DFT results

CH2CH2OH on Ru(0001) with 2.9 TMM nm⁻² preadsorbed (1.02 nm² cell, tmm: trimethylenemethane) was studied in rev-vdW-DF2, where its d_min(C–Ru), adsorbate C to surface Ru equals 2.19 Å, its d_min(H–Ru), adsorbate H to surface Ru equals 1.96 Å, its d_min(O–Ru), adsorbate O to surface Ru equals 2.26 Å, its maximum C-H bond length within the adsorbate equals 1.15 Å, its d_C–C of the adsorbed species equals 1.52 Å and its adsorbate C–O bond length equals 1.45 Å.